gas-phase reaction [Zn(NEt2)2]2 → 2 Zn(NEt2)2 | PBE0-D3(BJ) (remark: not checked against measurements) | dissociation enthalpy at 298 K 137.4 kJ mol⁻¹ | ΔrS(298 K, 1 bar) 216 J/(mol K)
gas-phase reaction [CuH]2 → 2 CuH | r2SCAN-D4//PBE0-D3(BJ) (remark: not checked against measurements) | dissociation enthalpy at 298 K 145.0 kJ mol⁻¹
gas-phase reaction [BMe2Et]2 → 2 BMe2Et | PBE0-D3(BJ) (remark: not checked against measurements; the dimer is a loose pair) | dissociation enthalpy at 298 K 11.2 kJ mol⁻¹ | ΔrS(298 K, 1 bar) 153 J/(mol K)
gas-phase reaction Mo2O4I4 → 2 MoO2I2 | r2SCAN-D4//PBE0-D3(BJ) (remark: not checked against measurements) | enthalpy of dissociation at 298 K 24.2 kJ mol⁻¹
gas-phase reaction [AlH2(OiPr)]2 → 2 AlH2(OiPr) | r2SCAN-D4//PBE0-D3(BJ) (remark: not checked against measurements) | dissociation enthalpy at 298 K 257.8 kJ mol⁻¹
gas-phase reaction [In(OMe)3]2 → 2 In(OMe)3 | PBE0-D3(BJ) (remark: not checked against measurements) | dissociation enthalpy at 298 K 216.4 kJ mol⁻¹ | ΔrS(298 K, 1 bar) 193 J/(mol K)
gas-phase reaction [AlMe2(SH)]2 → 2 AlMe2(SH) | PBE0-D3(BJ) (remark: not checked against measurements) | dissociation enthalpy at 298 K 166.7 kJ mol⁻¹ | ΔrS(298 K, 1 bar) 212 J/(mol K)
gas-phase reaction [Be(OH)2]2 → 2 Be(OH)2 | PBE0-D3(BJ) (remark: not checked against measurements) | dissociation enthalpy at 298 K 217.2 kJ mol⁻¹ | ΔrS(298 K, 1 bar) 177 J/(mol K)
the gas-phase reaction [ZrMe4]2 → 2 ZrMe4 | CCSD(T)//PBE0-D3(BJ) (remark: not checked against measurements) | dissociation enthalpy at 298 K 60.8 kJ mol⁻¹
gas-phase reaction [GaMe2(NMe2)]2 → 2 GaMe2(NMe2) | CCSD(T)//PBE0-D3(BJ) (remark: not checked against measurements) | dissociation enthalpy at 298 K 196.1 kJ mol⁻¹
the gas-phase reaction [La(OEt)3]2 → 2 La(OEt)3 | ωB97M(2)//PBE0-D3(BJ) (remark: not checked against measurements) | dissociation enthalpy at 298 K 229.6 kJ mol⁻¹
gas-phase reaction [Sc(OSiMe3)3]2 → 2 Sc(OSiMe3)3 | ωB97M(2)//PBE0-D3(BJ) (remark: not checked against measurements) | dissociation enthalpy at 298 K 312.7 kJ mol⁻¹
gas-phase reaction [In(NHtBu)3]2 → 2 In(NHtBu)3 | r2SCAN-D4//PBE0-D3(BJ) (remark: not checked against measurements) | dissociation enthalpy at 298 K 205.5 kJ mol⁻¹
the gas-phase reaction [Sc(vinyl)3]2 → 2 Sc(vinyl)3 | ωB97M(2)//PBE0-D3(BJ) (remark: not checked against measurements) | dissociation enthalpy at 298 K 182.1 kJ mol⁻¹
gas-phase reaction [Mg(Me-amd)2]2 → 2 Mg(Me-amd)2, Me-amd: N,N'-dimethylacetamidinato | r2SCAN-D4//PBE0-D3(BJ) (remark: not checked against measurements) | dissociation enthalpy at 298 K 128.5 kJ mol⁻¹
gas-phase reaction [InH2Me]2 → 2 InH2Me | PBE0-D3(BJ) (remark: not checked against measurements) | dissociation enthalpy at 298 K 100.0 kJ mol⁻¹ | ΔrS(298 K, 1 bar) 171 J/(mol K)
gas-phase reaction [GaEt]2 → 2 GaEt | ωB97M-V//PBE0-D3(BJ) | dissociation enthalpy at 298 K 31.4 kJ mol⁻¹ | ΔG_rxn at 298 K and 1 bar -15 kJ mol⁻¹ | ΔG_rxn at 500 K and 1 bar -50 kJ mol⁻¹ | ΔG_rxn at 700 K and 1 bar -86 kJ mol⁻¹
gas-phase reaction [Zn(SiH3)2]2 → 2 Zn(SiH3)2 | ωB97M-V//PBE0-D3(BJ) (remark: not checked against measurements) | dissociation enthalpy at 298 K 27.6 kJ mol⁻¹ | ΔG_rxn at 298 K and 1 bar -10 kJ mol⁻¹ | ΔG_rxn at 500 K and 1 bar -39 kJ mol⁻¹ | ΔG_rxn at 700 K and 1 bar -67 kJ mol⁻¹
gas-phase reaction [HfI4]2 → 2 HfI4 | ωB97M-V//PBE0-D3(BJ) (remark: not checked against measurements) | dissociation enthalpy at 298 K 36.2 kJ mol⁻¹ | ΔG_rxn at 298 K and 1 bar -12 kJ mol⁻¹ | ΔG_rxn at 500 K and 1 bar -48 kJ mol⁻¹ | ΔG_rxn at 700 K and 1 bar -85 kJ mol⁻¹
gas-phase reaction Sc2Br6 → 2 ScBr3 | rev-vdW-DF2//PBE0-D3(BJ) (remark: not checked against measurements) | enthalpy of dissociation at 298 K 180.5 kJ mol⁻¹
gas-phase reaction [Li(NMe2)]2 → 2 Li(NMe2) | ωB97M-V//PBE0-D3(BJ) (remark: not checked against measurements) | dissociation enthalpy at 298 K 229.9 kJ mol⁻¹ | ΔG_rxn at 298 K and 1 bar 179 kJ mol⁻¹ | ΔG_rxn at 500 K and 1 bar 143 kJ mol⁻¹ | ΔG_rxn at 700 K and 1 bar 108 kJ mol⁻¹
the gas-phase reaction [Zn(nPr)2]2 → 2 Zn(nPr)2 | PBE0-D3(BJ) (remark: not checked against measurements; the dimer is a loose pair) | dissociation enthalpy at 298 K 26.0 kJ mol⁻¹ | ΔrS(298 K, 1 bar) 176 J/(mol K)
the gas-phase reaction [Cu(OH)]2 → 2 Cu(OH) | r2SCAN-D4//PBE0-D3(BJ) (remark: not checked against measurements) | dissociation enthalpy at 298 K 222.9 kJ mol⁻¹
gas-phase reaction [Zr(NCO)4]2 → 2 Zr(NCO)4 | r2SCAN-D4//PBE0-D3(BJ) (remark: not checked against measurements) | dissociation enthalpy at 298 K 92.9 kJ mol⁻¹